Calculated properties

Formula; Space group; Case; Functional; Result
NiAs-type NiTe; P63/mmc, hexagonal; under uniaxial strain of -3% in the [0001] direction; r2SCAN; calculated band-gap energy 0.00 eV
Nb2O5; Pmm2, orthorhombic; biaxially strained by -1% in the (010) plane; PBEsol; "longest Nb–X distance (X = first-shell neighbor) 2.290 Å; lattice strain perpendicular to the (010) planes 0.650 %"
mitrofanovite Pt3Te4; -; -; PBE+D3(BJ); electronic DOS in a window of about ±0.2 eV centered on the Fermi energy 0.324 states/eV per atom
TaSiC2; Pm; -1.5% uniaxial strain along [001]; r2SCAN; V/N 12.2 A^3/atom